Calculated properties

Calculations on monoclinic Hf$_{0.5}$Zr$_{0.5}$O$_2$, space group P21/c, doped with scandium (12.5% of cation sites) and containing 3.12% compensating oxygen vacancies (zero pressure, one Hf$_{14}$Zr$_{14}$Sc$_4$O$_{62}$ SQS) with LDA (remark: not checked against measurements) yield an energy relative to the polar Pca21 phase of -33.5 meV per formula unit.

Calculations on HfO$_2$:Sn (non-polar orthorhombic, Pbcn) with Sn at 6.25% of cation sites and 1.56% uncompensated vacancies on the O sites (zero pressure, one Hf$_{30}$Sn$_2$O$_{63}$ SQS) with r2SCAN (remark: not checked against measurements) yield an energy relative to the polar Pca21 phase of 11.5 meV per formula unit.

Calculations on m-phase ZrO$_2$ (P21/c) containing yttrium at 3.12% and tantalum at 3.12% of all cations (zero pressure, one Zr$_{30}$YTaO$_{64}$ SQS) with HSE06 on r2SCAN+rVV10 geometries (remark: not checked against measurements) yield an energy relative to the polar Pca21 phase of -58.6 meV per formula unit.

With r2SCAN+rVV10, we obtain for monoclinic ZrO$_2$, space group P21/c, doped with cadmium (6.25% of cation sites) and containing 3.12% compensating oxygen vacancies (zero pressure, one Zr$_{30}$Cd$_2$O$_{62}$ SQS) (remark: not checked against measurements) an energy relative to the polar Pca21 phase of -25.3 meV per formula unit.

Calculations on tetragonal ZrO$_2$:Al,Ta (P42/nmc, 3.12% Al and 3.12% Ta relative to all cations) (zero pressure, one Zr$_{30}$AlTaO$_{64}$ SQS) with r2SCAN+rVV10 (remark: this method missed its lab check) yield an energy relative to the polar Pca21 phase of 11.9 meV per formula unit.

Calculations on monoclinic ZrO$_2$, space group P21/c, doped with cobalt (6.25% of cation sites) and containing 3.12% compensating oxygen vacancies (zero pressure, one Zr$_{30}$Co$_2$O$_{62}$ SQS) with PBEsol (remark: not checked against measurements) yield an energy relative to the polar Pca21 phase of -56.3 meV per formula unit.

Calculations on Ce-doped antipolar orthorhombic Pbca HfO$_2$ with 6.25% of the cation sites occupied by Ce (zero pressure, one Hf$_{30}$Ce$_2$O$_{64}$ SQS) with LDA (remark: not checked against measurements) yield an energy relative to the polar Pca21 phase of -13.9 meV per formula unit.

With HSE06 on r2SCAN+rVV10 geometries, we obtain for monoclinic (P21/c) HfO2 with La on 3.12% of the cation sites and F on 1.56% of the anion sites (stress-free, one quasi-random Hf31LaO63F cell) (remark: not checked against measurements) an energy relative to the polar Pca21 phase of -60.6 meV per formula unit.

Calculations on monoclinic (P21/c) HfO2 with Ce on 12.5% of the cation sites, with the dopants clustered on neighbouring sites (stress-free, Hf28Ce4O64 cell) with PBEsol (remark: not checked against measurements) yield an energy relative to the polar Pca21 phase of -31.4 meV per formula unit.

With r2SCAN, we obtain for indium-doped Hf$_{0.5}$Zr$_{0.5}$O$_2$, antipolar orthorhombic phase (Pbca), 12.5% of cation sites doped, 3.12% of oxygen sites vacant as compensation (zero pressure, one Hf$_{14}$Zr$_{14}$In$_4$O$_{62}$ SQS) (remark: not checked against measurements) an energy relative to the polar Pca21 phase of -9.2 meV per formula unit.

With PBEsol, we obtain for monoclinic (P21/c) HfO2 with Al on 12.5% of the cation sites and compensating vacancies on 3.12% of the O sites, with the dopants clustered on neighbouring sites (stress-free, Hf28Al4O62 cell) (remark: not checked against measurements) an energy relative to the polar Pca21 phase of -48.5 meV per formula unit.

With r2SCAN, we obtain for Lu/Ta co-doped orthorhombic Pbcn Hf$_{0.5}$Zr$_{0.5}$O$_2$ with 6.25% Lu and 6.25% Ta on the cation sites (zero pressure, one Hf$_{14}$Zr$_{14}$Lu$_2$Ta$_2$O$_{64}$ SQS) (remark: not checked against measurements) an energy relative to the polar Pca21 phase of 37.2 meV per formula unit.

Calculations on monoclinic (P21/c) ZrO2 with Gd on 6.25% of the cation sites, Sc on 6.25% of the cation sites and compensating vacancies on 3.12% of the O sites (stress-free, one quasi-random Zr28Gd2Sc2O62 cell) with r2SCAN (remark: not checked against measurements; a more distorted form of the stress-free polar phase is lower) yield an energy relative to the polar Pca21 phase of -38.0 meV per formula unit.

Calculations on monoclinic Hf$_{0.5}$Zr$_{0.5}$O$_2$, space group P21/c, doped with cadmium (3.12% of cation sites) and containing 1.56% compensating oxygen vacancies (zero pressure, one Zr$_{16}$Hf$_{15}$CdO$_{63}$ SQS) with HSE06 on r2SCAN+rVV10 geometries (remark: not checked against measurements) yield an energy relative to the polar Pca21 phase of -64.1 meV per formula unit.

With LDA, we obtain for P42/nmc Hf$_{0.5}$Zr$_{0.5}$O$_2$ containing 12.5 cation% Gd, 6.25 cation% Ti and compensating vacancies on 3.12% of O sites (zero pressure, one Hf$_{13}$Zr$_{13}$Gd$_4$Ti$_2$O$_{62}$ SQS) (remark: the same calculation in r2SCAN+rVV10 missed its lab check; the polar phase is strongly distorted; the tetragonal cell is distorted, and is tetragonal only on average) an energy relative to the polar Pca21 phase of -28.4 meV per formula unit.

Calculations on the tetragonal (P42/nmc) phase of Hf$_{0.5}$Zr$_{0.5}$O$_2$ doped with Sb on 6.25% of cation sites, with 1.56% of the O sites vacant for charge compensation (zero pressure, one Hf$_{15}$Zr$_{15}$Sb$_2$O$_{63}$ SQS) with PBEsol (remark: the same calculation in r2SCAN+rVV10 missed its lab check; the tetragonal cell is distorted, and is tetragonal only on average) yield an energy relative to the polar Pca21 phase of 18.8 meV per formula unit.